Computed values

Task: estimate the r2SCAN result for Y2CoZn2 in No. 12.
Answer: resistivity times mean free path along worst axis 44.7 ×10⁻¹⁶ Ω m²

Task: estimate the r2SCAN result for Sc3ZnGa2 in No. 164.
Answer: resistivity times mean free path along worst axis 22.2 ×10⁻¹⁶ Ω m²

Q: What does r2SCAN give for IrCu4Zn5 in No. 123?
A: The resistivity times mean free path along worst axis is 18.3 ×10⁻¹⁶ Ω m².

Q: What does r²SCAN+rVV10 give for Nb4MoSe10 in No. 160?
A: The resistivity times mean free path along worst axis is 493 ×10⁻¹⁶ Ω m² and the spin polarisation of current is 15 %.

Q: What does r2SCAN give for BaCu2Ga2 in No. 15?
A: The resistivity times mean free path along worst axis is 39.6 ×10⁻¹⁶ Ω m².

Task: estimate the r2SCAN result for YMg4Cu2 in Cmmm.
Answer: resistivity times mean free path along worst axis 12.3 ×10⁻¹⁶ Ω m²

Q: What does r2SCAN give for Ag2CuAl in No. 99?
A: The resistivity times mean free path along worst axis is 11.9 ×10⁻¹⁶ Ω m².

Q: What does r2SCAN give for Au8Zn in No. 71?
A: The resistivity times mean free path along worst axis is 10.5 ×10⁻¹⁶ Ω m².

Task: estimate the r2SCAN result for CaMg5Ni2 in No. 71.
Answer: resistivity times mean free path along worst axis 13.7 ×10⁻¹⁶ Ω m²

Q: What does r2SCAN give for Sc2Ru3Al2 in No. 12?
A: The resistivity times mean free path along worst axis is 61.7 ×10⁻¹⁶ Ω m².

Task: estimate the r2SCAN result for Ti2Pd3Zn in No. 99.
Answer: resistivity times mean free path along worst axis 30.9 ×10⁻¹⁶ Ω m²

Q: What does r²SCAN+rVV10 give for CuTe3 in R-3m?
A: The resistivity times mean free path along worst axis is 12.8 ×10⁻¹⁶ Ω m².